Calculated properties

Q: What does r2SCAN+rVV10 give for the (02-21) face of pyrite-type Ir3Te8 (R-3, #148)?
A: The γ_surf is 0.84 J/m2.

Task: estimate the DFT-r2SCAN result for the (11-2) face of NdIO5 (C2/c, #15).
Answer: γ_surf 0.63 J/m2